First-principles data

According to rev-vdW-DF2, SiHCl2 adsorbed on Si-terminated IrSi(011) (axes b < a < c) carrying 8.9 preadsorbed Cl per nm² (slab area 1.57 × 10⁻¹⁴ cm² per cell) (remark: the layer rearranges into a higher form than its reference, and a lower one may exist; an adsorbed state may be short-lived) has a shortest Si-Ir distance (adsorbate Si, surface Ir) of 2.31 Å, a shortest H-Ir distance (adsorbate H, surface Ir) of 1.81 Å, a shortest Cl-Si distance (adsorbate Cl, surface Si) of 2.23 Å, a largest Cl-Si bond length inside the adsorbate of 2.38 Å and a r(Si–H) within the adsorbate of 1.64 Å.